Simulation summary

compound	space group	system	theory	remark	result
RhCo	No. 187	-	DFT-PBE	-	N(E) within ~0.2 eV of EF 1.123 states/eV per atom; ⟨vF⟩ 3.548 10⁵ m/s; spin polarization ratio near the Fermi energy -21.23 %; G_Hill 110.7 GPa; E_VRH 283.6 GPa; elastic stiffness c11 382.6 GPa
L12-ordered CuAu₃	-	(111) slab, 6.9 Å thin film	DFT-PBEsol	doubtful	N(E) within ~0.2 eV of EF 0.412 states/eV per atom
Fe2PtPd	Pmmm	(110) surface, 6.5 Å film	DFT-PBEsol	-	N(E) within ~0.2 eV of EF 0.857 states/eV per atom; spin polarization ratio near the Fermi energy -66.92 %; largest on-site spin moment 3.064 μB
FeSi-type PtAl	-	(001) slab, 9.7 Å thin film	DFT-PBEsol	-	N(E) within ~0.2 eV of EF 0.294 states/eV per atom
ZrTi₂N₃	No. 164	(101̄0) slab, 10.6 Å thin film	DFT-PBEsol	-	N(E) within ~0.2 eV of EF 0.470 states/eV per atom
Ti₂NbN₃	No. 71	(001) slab, 4.5 Å thin film	DFT-PBEsol	-	N(E) within ~0.2 eV of EF 0.590 states/eV per atom
manganese phosphide	-	(001)-cut slab, ~9 Å thick	DFT-PBE	doubtful: a missing or small moment may come from starting with too little spin, or none	N(E) within ~0.2 eV of EF 1.352 states/eV per atom
ScVB₂	No. 11	(010) slab, 6.1 Å thin film	DFT-PBEsol	-	N(E) within ~0.2 eV of EF 0.719 states/eV per atom
ordered Zr₀.₅Ti₀.₅Si	No. 31	-	DFT-PBE	-	N(E) within ~0.2 eV of EF 0.295 states/eV per atom
RuRh₂CoAl₄	No. 99	(110) slab, 10.4 Å thin film	DFT (r2SCAN)	-	N(E) within ~0.2 eV of EF 0.481 states/eV per atom
IrPtGeSi	No. 26	-	DFT-PBEsol	-	N(E) within ~0.2 eV of EF 0.149 states/eV per atom
PtNiCuAl₂	No. 156	-	DFT-PBE	-	N(E) within ~0.2 eV of EF 0.438 states/eV per atom